SCAN+rVV10 run on rhombohedral graphite (C) (R-3m), -2% uniaxial strain along [11-20] finished: energy relative to the unstrained structure = 12.52 meV atom⁻¹, applied uniaxial stress (σ > 0 for tension) = -22.87 GPa
DFT-PBEsol run on hexagonal GaInO3 (P63/mmc), +1.6% biaxial strain in the (11-20) plane finished: energy relative to the unstrained structure = 4.664 meV atom⁻¹, mean in-plane stress σ∥ (positive = tensile) = 4.272 GPa
PET-OMAD-S (machine-learned potential) run on Pt2CuAl (Cmmm) (remark: without LO-TO splitting) finished: ω_max(Γ) = 272 cm^-1
DFT (LDA) run on Cs2BaCd2Se4 (C2/m), +3.6% uniaxial strain along [100], other dimensions held finished: calculated minimum direct energy gap = 1.190 eV
DFT-PBEsol run on cobalt monoboride (Pnma), +1.5% shear strain between [001] and [010] finished: minimum optical phonon frequency ω_min at the Γ point (imaginary modes negative) = 205.8 cm^-1
SevenNet-l3i5 (machine-learned potential) run on RhTi3Hf2 (R-3m) finished: B0 = 128 GPa
DFT-PBEsol run on HgAcO6I (P312), +3% biaxial strain in the (10-10) plane finished: energy relative to the unstrained structure = 9.501 meV atom⁻¹, mean in-plane stress σ∥ (positive = tensile) = 3.230 GPa
DFT-PBEsol run on Sc2ZrInO (P4/mmm) finished: calculated bandgap = 0.0 eV
optB88-vdW run on V3S2 (I4/mmm) finished: average DOS within approximately ±0.2 eV of the Fermi level = 0.670 states/eV per atom
HSE06+D3(BJ) run on As2Sb2S3 (R-3m) finished: volume per atom = 22 Å³ per atom
DFT-HSE06 run on indium orthoniobate (Cmcm) finished: calculated minimum direct energy gap = 5.277 eV
DFT-HSE06 run on Pt4TaHf (Cmmm) (remark: doubtful: the cell and its end members may not have kept one structure) finished: excess enthalpy over a mechanical mixture of I4/mmm HfPt2 and I4/mmm TaPt2 = -18.43 meV atom⁻¹
DFT-HSE06 run on In2Sc2YN5 (I4/mmm) finished: volume per atom = 13 Å³ per atom
DFT-PBEsol run on GaCo2Ti (Fm-3m), +3% biaxial strain in the (001) plane finished: magnetic moment = 0.2 Bohr magnetons per atom; vs measured: unstrained GaCo2Ti (L2_1, Fm-3m): saturation moment per atom = 0.188 μB
N12-SX run on RuInAs (P-62m), on the lattice of MgRuAs finished: average DOS within approximately ±0.2 eV of the Fermi level = 0.325 states/eV per atom
DFT-PBEsol run on CuPdZr2 (P4/mmm) finished: minimum optical phonon frequency ω_min at the Γ point (imaginary modes negative) = 82.17 cm^-1